Computed values

| crystal | method | remark | standard deviation over sites of the filled Kohn-Sham level of H (charge -1) [eV] |
|---|---|---|---|
| H interstitial defect in a low-density amorphous InGaZnO4 network (5.24 g cm⁻³) | HISS | a learned potential made the glass; leaves out levels buried in the valence band | 0.25 |
| hydrogen interstitial (H_i) in amorphous In-Zn oxide with In:Zn = 1:5 | HISS | a learned potential made the glass; leaves out levels buried in the valence band | 0.25 |
| H interstitial in amorphous In-Ga-Zn-O (In:Ga:Zn = 5:1:3) | HISS | a learned potential made the glass; leaves out levels buried in the valence band | 0.25 |
| hydrogen interstitial (H_i) in amorphous In-Ga oxide with In:Ga = 3:1 | HISS | a learned potential made the glass; leaves out levels buried in the valence band; some of its traps are shallow in r2SCAN, and may ionise in a larger cell | 0.29 |
| hydrogen interstitial (H_i) in amorphous Ga-Zn oxide with Ga:Zn = 1:2 | hybrid DFT (HSE06) | a learned potential made the glass; probably too shallow; leaves out levels buried in the valence band | 0.26 |
| interstitial H in amorphous Ga-Zn oxide (Ga:Zn = 5:1) | hybrid DFT (HSE06) | a learned potential made the glass; probably too shallow; leaves out levels buried in the valence band | 0.19 |
| interstitial H in non-crystalline In2O3 | DFT (r2SCAN) | a learned potential made the glass; probably too shallow; leaves out levels buried in the valence band | 0.13 |
| interstitial H in amorphous In-Ga-Zn oxide (In:Ga:Zn = 5:1:6) | DFT (r2SCAN) | a learned potential made the glass; probably too shallow; leaves out levels buried in the valence band | 0.12 |
| interstitial H in non-crystalline Ga2O3 | hybrid DFT (HSE06) | a learned potential made the glass; probably too shallow; leaves out levels buried in the valence band | 0.25 |
| H interstitial in amorphous In-Ga-Zn-O (In:Ga:Zn = 2:2:1) | DD-PBE0 | a learned potential made the glass; leaves out levels buried in the valence band | 0.31 |